Computed values

- tetragonal Ti$_{3}$Fe$_{2}$Ag (space group P4/mmm): r2SCAN meta-GGA plasma frequency 3.60 eV, rms Fermi velocity 3.54 ×10⁵ m/s, resistivity times mean free path 14.9 ×10⁻¹⁶ Ω m², lowest plasma frequency 1.28 eV, highest plasma frequency 4.31 eV, resistivity times mean free path along best axis 10.6 ×10⁻¹⁶ Ω m²